[DFT (LDA)] bilayer of α-In2Se3-type Al2Te3 (fourfold side up) on α-In2Se3-type Al2Te3 (fourfold side down) in AbBcA AcBbA stacking, atomic planes listed from the bottom, A/B/C for anions and a/b/c for cations (remark: not checked against measurements): energy relative to AbBcA BaCcB stacking = 87.13 meV per unit cell, interlayer spacing between the facing atomic planes = 4.123 Å